Cs5NaBr6 (C2/m, no. 12)
functional: r2SCAN+rVV10
average Bader volume of Cs: 40.4 Å³
average Bader volume of Na: 11.3 Å³
average Bader volume of Br: 48.1 Å³

Nb6FeIn (Pm-3, no. 200)
functional: DFT (r2SCAN)
formation energy: 0.00 eV atom⁻¹

MgMn2S4 (Imma, no. 74)
functional: DFT (r2SCAN)
hole effective mass along [100]: 0.69 m_e
b-axis hole mass m_h,b: 0.70 m_e
hole effective mass along the c axis: 34 m_e

BaTa2Se6 (P-31m)
functional: r2SCAN+rVV10
theoretical lowest direct bandgap: 1.28 eV
theoretical band gap with SOC: 1.18 eV

Mg5TeSe4 (I-4m2, no. 119)
functional: r2SCAN+rVV10
rigidity modulus: 16.1 GPa
tensile modulus: 43.4 GPa
Poisson's ratio: 0.35
volumetric mass density: 3.43 g/cm3
K: 48.0 GPa
universal anisotropy index A^U: 1.2

TlMnPdCl6 (P1)
functional: r2SCAN+U+rVV10
J_s: 0.19 T

Ca6MgNi2 (Immm, no. 71)
functional: DFT (r2SCAN)
DOS at the Fermi level: 0.74 per eV per atom

C8H16N2S4 (P21/c, no. 14)
functional: r2SCAN+rVV10
per-atom electron population of the occupied C(2p) states: 2.9
band center ε_2p − E_VBM of occupied C states: -5.49 eV
per-atom electron population of the occupied H(1s) states: 0.7
band center ε_1s − E_VBM of occupied H states: -5.55 eV
per-atom electron population of the occupied N(2p) states: 2.9
band center ε_2p − E_VBM of occupied N states: -5.12 eV

C6H8B2O4 (P-1, no. 2)
functional: r2SCAN+rVV10
V_zz(B): 3.13 ×10²¹ V/m²
η_Q(B): 0.45
size of the B NMR quadrupolar coupling C_Q: 3.07 MHz
highest zero-field quadrupole resonance frequency of the B nuclei: 1.59 MHz

pirquitasite (AZTS) (I-4, no. 82)
functional: DFT (r2SCAN)
V_zz(S): 11.3 ×10²¹ V/m²
η_Q(S): 0.40
size of the S NMR quadrupolar coupling C_Q: 18.9 MHz
highest zero-field quadrupole resonance frequency of the S nuclei: 9.70 MHz

Ti3CrCo2 (Cmmm, no. 65)
functional: DFT (r2SCAN)
C44: 75.0 GPa
C55: 70.0 GPa
C66: 60.6 GPa

Cs2KCd2Br7 (I4/mmm, no. 139)
functional: r2SCAN+rVV10
size of the K NMR quadrupolar coupling C_Q: 0.254 MHz
highest zero-field quadrupole resonance frequency of the K nuclei: 0.127 MHz
V_zz(Cd): -2.55 ×10²¹ V/m²
η_Q(Cd): 0.00

BaCaAs (I4/mmm, no. 139)
functional: r2SCAN+rVV10
remark: metallic, and in good metals electrons carry most of the heat
bulk-to-shear modulus ratio: 1.40
longitudinal acoustic velocity: 3.96 km s⁻¹
transverse sound velocity: 2.40 km s⁻¹
v_m: 2.65 km s⁻¹
characteristic Debye temperature Θ: 248 K
amorphous limit of the lattice thermal conductivity: 0.48 W/m·K

Cs4Ac3BiS8 (R-3m, no. 166)
functional: r2SCAN+rVV10 shifted to the HSE06 gap
n_∞: 2.22
electronic contribution to the dielectric constant: 4.91
refractive index at 589 nm: 2.34
birefringence Δn at long wavelengths: 0.094
Δn at 589 nm: 0.122
Abbe's number: 13

Sr2Au3InAl4 (P-4m2, no. 115)
functional: DFT (r2SCAN)
DOS at the Fermi level: 0.42 per eV per atom

AgNbS2 (P63/mmc, no. 194)
functional: DFT (r2SCAN)
rigidity modulus: 34.4 GPa
tensile modulus: 92.5 GPa
Poisson's ratio: 0.34
volumetric mass density: 5.75 g/cm3
K: 93.1 GPa
universal anisotropy index A^U: 5.9